Calculated properties

When a free-standing (100) slab of polar orthorhombic (Pca21) ZrO₂ with 2 cation layers (polar axis [001], H₂O-covered surfaces (2 H₂O/26 Å² each)) is calculated with r²SCAN+rVV10 (remark: not checked against measurements), the average metal–OH bond length of surface μ_2-OH is 2.22 Å, the mean Bader charge qB of surface OH species shared by 2 metal centres is -0.70 e, the ⟨dM–H₂O⟩ for 1-coordinate surface H₂O is 2.34 Å and the avg. H₂O Bader charge (at the surface, bound to 1 cation) is 0.01 e.